DFT results

Task: estimate the PBEsol on HSE06 geometries result for C on Si's site next to F on C's site in 4H-SiC (P63mc) (4H polytype, charge 0, spin 1/2, on the hexagonal site of Si and the quasi-cubic site of C, about Cs symmetry, nucleus: Si with 4 C at 1.88 to 1.90 Å, 2.64 Å from the atom with the most spin, mean of 2 alike) (remark: the isotropic part lacks core polarization).
Answer: isotropic ²⁹Si hyperfine coupling a -56.2 MHz and axial ²⁹Si hyperfine coupling b (A∥ = a + 2b) -2.87 MHz